DFT results

We ran optB88-vdW//rev-vdW-DF2 on CO2 adsorbed on Si-terminated TaSi2(10-12) (remark: the same calculation in rev-vdW-DF2 missed its lab check; the surface itself rearranges; some starts fell apart, so it may be short-lived) and found that its adsorption energy (negative if bound) is -0.71 eV and its formation energy (against H2O(g), CH4(g) and H2(g)) is 1.17 eV.